## amorphous Si2N2O with 1.7 NH2, 3.4 OH and 3.4 NH per nm², surface N atom (bonded to 2 H and Si, and to C of the adsorbate; donating an H bond to N; 0.5 Å below the adsorbate-free surface's top heavy atom) beside intact adsorbed hexafluoroacetylacetone (enol), coverage 0.85 per nm²
r²SCAN ΔSCF on r²SCAN+rVV10 geometries results
remark: its lab check passed, but had no case like this; one small patch, and a learned potential made the glass; the surface is metastable, as it has a lower form; at best metastable, as a reacted form is lower
N 1s binding energy (referenced to the vacuum level of the adsorbate-free surface, calibrated to one measured line): 405.72 eV
N 1s binding energy shift relative to the substrate peak: 3.52 eV
initial-state N 1s chemical shift referenced to the substrate signal: 3.09 eV
N 1s XPS shift due to final-state effects, measured from the substrate's own peak: 0.43 eV

## amorphous indium gallium zinc oxide (In:Ga:Zn = 1:2:1 in atomic ratio) with interstitial hydrogen, 171-atom cell, configuration 5
HSE06 (relaxed in HSE06) + transition-state theory with r²SCAN prefactors results
remark: a learned potential made the glass; the activation energy is too high, to judge by measurements; the highest saddle's energy is only estimated
log10 of the defect diffusion coefficient in cm²/s for charge state +1 at 100 °C: -16.1
log10 of the defect diffusion coefficient in cm²/s for charge state +1 at 200 °C: -13.0
log10 of the defect diffusion coefficient in cm²/s for charge state +1 at 300 °C: -11.0
log10 of the defect diffusion coefficient in cm²/s for charge state +1 at 400 °C: -9.6

## non-polar orthorhombic (Pbcn) ZrO2 with Se on 6.25% of the anion sites, Zr32O60Se4 supercell, zero stress
r2SCAN results
remark: not checked against measurements
calculated VBM–CBM gap (counting any defect levels): 3.03 eV

## polar orthorhombic (Pca21) ZrO2 with La on 6.25% of the cation sites and compensating vacancies on 1.56% of the O sites, clamped to the polar phase's (001) plane at +1% biaxial strain, in its own lowest orientation, one quasi-random Zr30La2O63 cell
LDA results
remark: not checked against measurements
energy referenced to the polar Pca21 film: -5.0 meV per formula unit

## thermal ALD of RuAl on Al-terminated RuAl(100) from Ru(EtCp)2, then AlCl3, then H2, doses: 10 Pa for 2 s then 100 Pa for 10 s then 100 Pa for 10 s, with 5 s purges
a mean-field microkinetic model on rev-vdW-DF2 (worse than guessing on published processes) results
remark: this model missed its lab check; depends on steps whose barriers are unknown; the model has no sink for the precursor's carbon, so any that stays limits growth; no growth of RuAl, with solid C favoured; that may be false, as this functional puts deposition too far uphill
net growth per cycle (GPC) of Al at 400 °C: 0.00 atoms/nm²
net growth per cycle (GPC) of Ru at 400 °C: 0.00 atoms/nm²

## dissociation of adsorbed CH3CH into adsorbed CH2CH and H on the Si/Ti-terminated Ti5Si3(0001) surface
RPBE//rev-vdW-DF2 results
remark: not checked against measurements; the program warned about an electronic state
energy of reaction with all species adsorbed separately: -0.81 eV

## interstitial H in non-crystalline In-Sn oxide of metal ratio In:Sn = 5:1, Δμ = 0 relative to ½H2, EF = CBM, sample 3 with 155 atoms
HISS results
remark: a learned potential made the glass; the activation energy is too high, to judge by measurements on In-Ga-Zn oxides
combined formation (lowest) and long-range migration energy, E_f + Eb, in the +1 charge state: 0.07 eV

## H-covered Si0.5Ge0.5(100) surface (2×1, 1 H on each dimer atom), etch step (*Ge)(*Si)(*SiH)GeH + HCl(g) → (*Ge)(*SiH)GeHCl + *SiH (HCl breaking the Ge-Si back bond), Ge bound before reaction to one H (1.54 Å), two Si (2.40 and 2.46 Å) and another Ge (2.44 Å), of which the 2.40 Å bond breaks, 1.22 nm² in-plane cell
HSE06-D3(BJ)//r²SCAN+rVV10 results
remark: not checked against measurements; one random arrangement of the alloy
E_ads = E(surface + reactant) − E(surface) − E(reactant): -0.22 eV
reaction energy from separated reactants to product: 0.05 eV

## wurtzite AlN with 8.33% Ca and 8.33% Hf on the cation sublattice, (0001) layer under equibiaxial strain of -2%, one Al40Ca4Hf4N48 special quasi-random cell, domain-wall-free polarity inversion through the h-BN-like layered structure
r2SCAN results
remark: not checked against measurements
energy barrier for polarization reversal: 514.4 meV per formula unit
relative energy of the reversed state (initial state = 0, dopants not redistributed): 18.3 meV per formula unit
spontaneous polarisation along c, taken as half the switched charge: 133.0 μC/cm2

## cubic yttrium sesquioxide, H-Al pair (H_i–Al_Y), charge +1, on the Y site with 6 O at 2.25 to 2.33 Å, atom: Y with 6 O at 2.22 to 2.46 Å, 4.0 Å from the defect
PBEsol ΔSCF on r²SCAN geometries results
remark: such values missed their lab check, which had only other elements
yttrium 3d core-electron binding energy minus its value at the same site in the defect-free lattice: 0.53 eV
ΔEB(Y 3d) relative to the perfect-crystal Y site average: 0.51 eV

## V_O–H pair near the monoclinic HfO2(001)/amorphous SiO2 heterointerface, interface 1, 5.9 Å deep in the monoclinic HfO2
HSE06 results
remark: one site in one model; the passivant doesn't stay bonded at the defect; its depth differs with its charge
total spin magnetisation in charge state +2: 1 Bohr magnetons
nearest-neighbor distance of the H atom, to O, charge state +2: 0.972 Å
IAO charge on the hydrogen atom (q = +2): 0.37 e
Hirshfeld spin on the main spin-bearing atom, Hf, q = +2: 0.31 Bohr magnetons

## a-Al2O3 with 7.2 surface OH sites per nm², band of the Al-O stretch of OH bonded to Al (mixed with the motion of the slab's own bonds; the higher in wavenumber of 2 such; one mode per cell) at the reacting site before the step O-H* + HfCl4 → O-HfCl3* + HCl, slab model with a cell area of 1.1 nm²
r²SCAN+rVV10 results
remark: such values missed their lab check in r2SCAN+rVV10; one small patch, and a learned potential made the glass; other bonds also changed, which the equation doesn't show
harmonic vibrational frequency: 836 cm-1

## amorphous In-Zn oxide (In:Zn = 1:5), O atom (of a hydroxyl; neighbours Zn at 2.00 Å (which has 5 O), Zn at 2.00 Å (4 O), Zn at 2.02 Å (4 O); H at 1.022 Å; 1.02 Å from the defect) at interstitial H (charge +1; as a hydroxyl; nearest metals Zn at 2.4 Å, Zn at 2.4 Å, Zn at 2.4 Å, Zn at 2.5 Å and Zn at 2.5 Å)
r²SCAN with a full core hole results
remark: such values missed their lab check; a learned potential made the glass
O K-edge XAS onset shift vs. the same atom in the defect-free structure: 1.93 eV
ΔE_centroid (O K-edge XAS, relative to the same atom without the defect): 1.34 eV

## elementary step CCO* → C2* + O* on O-covered Mo(321) with 18.9 preadsorbed O atoms per nm², periodic surface cell of 1.11 square nanometres
rev-vdW-DF2 results
remark: the layer has a lower arrangement that the search missed; the barrier may be too high, as the path starts above the reactants' lowest state; the surface itself rearranges; counts from the reactant's rearranged layer; the top may be too high, as its layer is in a higher form than the reactant's; may include a further rebuilding of the surface
d(C–O) at the transition state for the bond being cleaved: 1.69 Å
TS imaginary mode frequency with a frozen slab (absolute value): 497 cm-1
net adsorbate charge at the transition state from Bader analysis: -1.73 e
zero-point energy contribution to the forward activation barrier: -0.05 eV

## amorphous indium gallium zinc oxide with an atomic ratio of In:Ga:Zn = 5:1:6, O atom (neighbours Ga at 1.81 Å (which has 4 O), Zn at 2.13 Å (4 O), In at 2.18 Å (6 O), In at 2.30 Å (6 O)), defect-free cell from quench 7, reconstructed into a lower-energy geometry, 1 eV spectral smearing, energy scale anchored to the experimental peak of ZnO
r²SCAN with a full core hole results
remark: not checked against measurements; a learned potential made the glass
O K-edge absorption intensity at the top of peak 1 of 2 (as a cross section): 1.21 Mb
O K-edge XAS peak cross-section (peak 2 of 2): 0.55 Mb

## amorphous indium gallium zinc oxide with an atomic ratio of In:Ga:Zn = 3:1:2, In atom (bonded to 5 O; to 6 O without the defect; 3.13 Å from the defect) at an O vacancy with one H 2.8 Å away (charge -1; as H on metal; the missing O was bonded to 1 In, 1 Ga and 2 Zn; the metals nearest to the vacant site are Ga at 1.5 Å, In at 1.8 Å, Zn at 2.7 Å, Zn at 2.9 Å and Zn at 3.0 Å)
r2SCAN results
remark: such values missed their lab check, which had only other elements; a learned potential made the glass; it may ionize in a larger cell; metals trap two of the electrons, and in HSE06 such forms are almost never as stable as charge +1
quadrupole coupling constant C_Q of ¹¹⁵In: -432 MHz
EFG tensor asymmetry: 0.80

## CH3 on Ni-terminated δ-Ni2Si(100) (b < a < c setting) with 5.7 Cl nm⁻² preadsorbed, periodic surface cell of 1.05 square nanometres
rev-vdW-DF2 results
shortest C-Si distance (adsorbate C, surface Si): 1.98 Å
shortest C-Ni distance (adsorbate C, surface Ni): 2.14 Å
shortest H-Ni distance (adsorbate H, surface Ni): 1.79 Å
longest carbon-hydrogen bond length in the adsorbate: 1.15 Å

## process ZrCl4(C2H4)(g) + e⁻ → ZrCl3(C2H4)(g) + Cl⁺(g) + 2e⁻
CCSD(T)//ωB97X-D3(BJ) results
remark: not checked against measurements
Eth (thermochemical, 0 K): 16.98 eV

## amorphous indium gallium zinc oxide with an atomic ratio of In:Ga:Zn = 2:1:3, O atom (bonded to 1 In, 1 Ga and 1 Zn; 3.98 Å from the defect) at interstitial H (charge +1; as a hydroxyl; nearest metals Zn at 2.4 Å, In at 2.7 Å, In at 2.7 Å, Zn at 2.9 Å and Zn at 3.0 Å)
r2SCAN results
remark: not checked against measurements; a learned potential made the glass; without the cell's charged background, about 0.2 eV higher per unit of positive charge; with the core hole its sign may differ
ΔEB(O 1s, initial state) with respect to the pristine-film O average: 0.10 eV
O 1s binding energy shift without final-state effects, relative to the same atom in the absence of the defect: 0.04 eV

## amorphous indium gallium zinc oxide with an atomic ratio of In:Ga:Zn = 5:1:3, Zn atom (bonded to 5 O; 3.31 Å from the defect) at an O vacancy (charge +2; the missing O was bonded to 1 In, 1 Ga and 1 Zn; nearest metals Ga at 1.8 Å, Zn at 2.1 Å, In at 2.4 Å, Zn at 3.3 Å and In at 3.4 Å)
LAK on r²SCAN geometries results
remark: such values missed their lab check; a learned potential made the glass; the sign means little, as η is near 1
⁶⁷Zn quadrupole coupling constant (C_Q): -23.3 MHz

## tetragonal tungsten silicide in I4/mmm, No. 139, migration of the Ir interstitial
r2SCAN results
remark: not checked against measurements; may not be converged with the cell's size
dissolution energy of Ir at the rate-limiting saddle point (reference: bulk iridium): 8.13 eV

## trigonal tantalum heminitride in P-31m, No. 162, one S atom captured by the Ta monovacancy, S adjacent to 5 Ta and 1 N, with off-site displacement of host N
r2SCAN results
S Bader charge: -1.33 e
V_Bader(S): 17.8 Å3

## β-Ga2O3 in C2/m, Re on Ga's site, charge +2, spin 1, on the Ga site with 6 O at a mean 2.00 Å, about C1 symmetry
DD-PBE0 on HSE06 geometries results
net unpaired spin on all gallium atoms combined: 0.06 electrons
net unpaired spin on all oxygen atoms combined: 0.43 electrons
net unpaired spin on all rhenium atoms combined: 1.51 electrons

## amorphous Ga-Zn oxide (Ga:Zn = 2:1), Ga atom (bonded to 4 O; 1.72 Å from the defect) at an O vacancy with two H 3.4 and 5.8 Å away (charge +2; as one H on metal and a hydroxyl; the missing O was bonded to 2 Ga and 1 Zn; the metals nearest to the vacant site are Ga at 1.7 Å, Ga at 2.0 Å, Zn at 2.2 Å, Ga at 3.3 Å and Zn at 3.4 Å)
HSE06 on r²SCAN geometries results
remark: such values missed their lab check; a learned potential made the glass; includes a lasting rearrangement of the glass
⁷¹Ga quadrupole coupling C_Q (eQV_zz/h): -20.9 MHz

## bare (110) face of InP, reaction H2S(g) → SH* + H* (dissociative adsorption; SH goes to the In atom and H to the P atom) at two top atoms that face each other across a trough (bare In and bare P), computational cell spanning 1.47 nm^2
transition-state theory on HSE06-D3(BJ)//r²SCAN+rVV10 results
remark: r2SCAN+rVV10 missed its lab check on barriers
log10(kf/s⁻¹) at 400 °C starting from the adsorbed pre-reaction complex: 11.4
log10(kf/s⁻¹) at 550 °C starting from the adsorbed pre-reaction complex: 11.6
log10(kf/s⁻¹) at 700 °C starting from the adsorbed pre-reaction complex: 11.8

## reaction Si3H8* → SiH3SiH2* + SiH3* on Ni/Si-terminated NiSi(111) precovered with 8.6 CO per nm², periodic surface cell of 1.16 square nanometres
optB88-vdW//rev-vdW-DF2 results
remark: the same calculation in rev-vdW-DF2 missed its lab check on clean surfaces' barriers; the barrier may be too high, as the path starts above the reactants' lowest state; the surface itself rearranges; the layer rearranges into a higher form than its reference, and a lower one may exist
apparent activation energy relative to the gas-phase reactant: 2.83 eV
ETS(covered) − ETS(clean), both relative to the gas phase: 2.69 eV

## MgO in Fm-3m, F on O's site next to Sc on Mg's site, charge +1, spin 1/2, about C2v symmetry, nucleus: O with 5 Mg at 2.04 to 2.13 Å and 1 Sc at 2.20 Å, 2.2 Å from the atom with the most spin, mean of 2 alike
DD-PBE0 on HSE06 geometries results
a_iso(¹⁷O): -0.01 MHz
uniaxial hyperfine constant b of the oxygen-17 nucleus (A∥ = a + 2b): -4.73 MHz
electric quadrupole interaction constant eQV_zz/h of O-17: -0.49 MHz
Voronoi atomic spin population ρ: 0.042 electrons

## α-quartz SiO2(10-10) bearing 7.6 vicinal Si-OH per nm², surface O atom (bonded to H and Si, and to Al of the adsorbate; donating an H bond to O; 0.1 Å below the adsorbate-free surface's top heavy atom) beside intact adsorbed AlCl3, θ = 0.76 nm⁻²
r²SCAN on r²SCAN+rVV10 geometries results
Bader atomic charge q(O) in the electronic ground state: -1.58 e
O Bader charge (core-hole state, incl. hole charge): -0.92 e

## β-Si3N4(0001) with 6.0 NH2 and 6.0 NH per nm², reaction N-H* + Mg(EtCp)2 → N-Mg(EtCp)* + EtCpH (first ligand exchange), 1.50 nm² cell
RPBE//r²SCAN+rVV10 results
remark: not checked against measurements; includes a rearrangement after desorption
gaseous product desorption energy: -1.00 eV

## 5-atom rhenium cluster supported on bare β-Mo2N(001), best structure from the search, no reaction with the substrate
RPBE results
remark: the same calculation in r2SCAN+rVV10 missed its lab check; rests on an intact structure that is metastable against reacting with the surface
energy gain per atom on clustering of isolated adatoms (positive if clustering is favourable): 1.20 eV
detachment energy of one atom to an isolated adatom: 2.42 eV
energy per atom above the bulk-metal reference: 1.56 eV
average binding energy per atom of the supported cluster, free-atom reference (positive = bound): 5.49 eV

## individual C atom on the (100) surface of Ni
RPBE results
shortest adatom–Ni bond length at the global-minimum site: 1.85 Å
height h at the preferred adsorption site, above the top atom of the clean surface: 0.31 Å
Bader charge in the ground-state adsorption site: -0.80 e
Hirshfeld spin moment (absolute value) of the adsorbed atom at its global-minimum adsorption site: 0.04 Bohr magnetons

## bare Si(100) in the p(2×2) buckled-dimer reconstruction, N atom (in C8H24N4Ta; bonded to 2 C and Ta, and to Si of the surface) of reacted Ta(NMe2)5 (split into C6H18N3Ta (on Si) and 2 × C2H6N (on Si)), θ = 0.85 nm⁻²
r²SCAN ΔSCF on r²SCAN+rVV10 geometries results
remark: not checked against measurements; other products may be lower
N 1s BE shift, ref. N bonded to 2 C and Ta in gaseous Ta(NMe2)5, averaged over 5 such atoms: 1.22 eV
N 1s ΔEi, initial-state part, relative to N bonded to 2 C and Ta in gaseous Ta(NMe2)5, averaged over 5 such atoms: 2.76 eV
final-state component of the N 1s XPS shift relative to N with 2 C and Ta neighbors in gaseous pentakis(dimethylamido)tantalum, a mean over 5 such atoms: -1.54 eV